First-principles data

Crystal & Case & Functional & Remark & Trap energy ET − EV for the +2/0 transition, with respect to the Al0.25Ga0.75N valence band [eV] \\
\hline
silicon dangling bond bonded to three N with P substituted for the silicon atom, near the interface of Si3N4 on the polar faces of Al0.25Ga0.75N & a-Si3N4/Al0.25Ga0.75N(000-1) N-face, interface 2, 1.0 Å into the a-Si3N4 & HSE & one site in one model; the defect moves or rebonds away from this site; this method missed its lab check & 1.83 \\